First-principles data

At the HSE06 level, Ce4WO10 (No. 87) shows a calculated lowest direct bandgap of 1.40 eV.
At the r2SCAN level, Mg4Co7Sb6 (Im-3m) shows an E_form of -0.05 eV per atom.
According to r2SCAN, NaLi2MnH6 (No. 146) has a magnitude of C_Q(Mn) of 93.7 MHz and a highest ν_NQR(Mn) of 27.7 MHz.
At the r2SCAN level, ZrAlB4 (No. 191) shows a Re ε_r at 633 nm wavelength of 2.8 and an imaginary permittivity ε″ at 633 nm of 13.